Calculated properties

orthorhombic Li5InO4(0 1 1) surface (Pmmn, orthorhombic); r²SCAN; IP 5.03 eV
monoclinic Y4N2SeS2 (C2/m, monoclinic); HSE; theoretical band gap 2.27 eV
monoclinic CaHfGe2 (P21/m, monoclinic); r²SCAN; net spin moment 0.00 μB/atom
orthorhombic Ti3CrGe8 (C222, orthorhombic); GGA-PBEsol; ΔEf -0.37 eV atom⁻¹
MgNb (P4/nmm); r²SCAN; theoretical band gap 0.00 eV
monoclinic CaMnS2 (C2/c, monoclinic); r2SCAN+rVV10; site magnetic moment (max.) 4.33 Bohr magnetons; saturation magnetization 0.00 T; energy advantage of parallel spin alignment over the best alternative arrangement -51.2 meV per magnetic atom
tetragonal Be7C2N2 (P-4m2, tetragonal); r2SCAN+rVV10; net spin moment 0.00 μB/atom
triclinic Ta2NbO8 (P-1, triclinic); r²SCAN; modulus of rigidity (G) 65 GPa; E 176 GPa
orthorhombic MnScThO5 (Pbam, orthorhombic); r2SCAN+U; V/N 12.6 Å³/atom
rhombohedral Na2Ti7V2TcO22 (R-3, rhombohedral); r2SCAN+U, by a search for non-collinear orders; net magnetisation with non-collinear spins allowed 0.00 μB per formula unit
orthorhombic MgTe (Cmc21, orthorhombic); r2SCAN+rVV10; compression modulus 37 GPa
tetragonal Ca2La4Ni3N6 (I4mm, tetragonal); r²SCAN; mass density 5.94 g/cm³; energy relative to competing phases 15 meV atom⁻¹; crystal binding energy relative to isolated atoms 5.29 eV atom⁻¹; Fermi-level density of states 0.06 per eV per atom
triclinic Zn2Nb2Se5 (P1, triclinic); r2SCAN+rVV10 (remark: the magnetic order is undecided); site magnetic moment (max.) 1.13 Bohr magnetons; saturation magnetization 0.02 T; magnitude of the spin polarisation P at the Fermi energy 27 %; energy advantage of parallel spin alignment over the best alternative arrangement 3 meV per magnetic atom
monoclinic ordered Sc0.5In0.5N (P2/m, monoclinic); r²SCAN; ΔEf -0.99 eV atom⁻¹
Cd3Cr9S16 (P63mc); r²SCAN; ΔEf -0.98 eV atom⁻¹
monoclinic Cu2HfO5 (P21, monoclinic); r2SCAN+U; ΔEf -1.68 eV atom⁻¹
orthorhombic YZr2Te3 (Imm2, orthorhombic); r2SCAN+rVV10; V/N 25.6 Å³/atom
hexagonal ScZr6TiB16 (P6/mmm, hexagonal); r²SCAN; theoretical band gap 0.00 eV
monoclinic BaMn3Se4 (Cm, monoclinic); r²SCAN; V/N 27.1 Å³/atom
monoclinic ZnAu3GaSe4 (P2, monoclinic); r2SCAN+rVV10; net spin moment 0.00 μB/atom
monoclinic Cu2MgIn2S5 (Cm, monoclinic); r²SCAN; compression modulus 70 GPa
MnTi2GeO6 (P1); r2SCAN+U; mass density 5.02 g/cm³; energy relative to competing phases 155 meV atom⁻¹
hexagonal LaGaAl (P-6m2, hexagonal); r²SCAN; V/N 24.7 Å³/atom
NiPd2 (Pnma); r²SCAN; mass density 10.90 g/cm³; crystal binding energy relative to isolated atoms 4.28 eV atom⁻¹; Fermi-level density of states 0.71 per eV per atom